Simulation summary

tetragonal CuFeSe$_{2}$ (P-4m2) by rVV10 (remark: not the ground state) → elastic stiffness coefficient c$_{12}$ 15.41 GPa, elastic stiffness coefficient c$_{13}$ 14.45 GPa, elastic stiffness coefficient c$_{33}$ 35.49 GPa, elastic stiffness coefficient c$_{44}$ 9.85 GPa, maximum site-projected spin moment 2.882 μB, ν$_{H}$ 0.259
cubic Co$_{2}$MnIn (Fm-3m) by DFT (PBEsol) → elastic stiffness coefficient c$_{12}$ 157.3 GPa, elastic stiffness coefficient c$_{44}$ 112.3 GPa, maximum site-projected spin moment 2.888 μB, ν$_{H}$ 0.326, longitudinal wave speed c$_{L}$ in a polycrystal 5.427 km s⁻¹, transverse wave speed c$_{T}$ in a polycrystalline solid 2.755 km s⁻¹
tetragonal CoFePt$_{2}$ (I-4m2) by DFT (PBEsol) (remark: not the ground state) → elastic stiffness coefficient c$_{12}$ 208.1 GPa, elastic stiffness coefficient c$_{13}$ 226.2 GPa, elastic stiffness coefficient c$_{33}$ 326.4 GPa, elastic stiffness coefficient c$_{44}$ 126.2 GPa, maximum site-projected spin moment 2.917 μB, ν$_{H}$ 0.344
tetragonal MnFeSe$_{2}$ (P-4m2) by rVV10 (remark: doubtful: the run may have ended in a false, metastable or unconverged electronic or spin state) → elastic stiffness coefficient c$_{12}$ 80.02 GPa, elastic stiffness coefficient c$_{13}$ 22.94 GPa, elastic stiffness coefficient c$_{33}$ 55.43 GPa, elastic stiffness coefficient c$_{44}$ 12.65 GPa, maximum site-projected spin moment 1.894 μB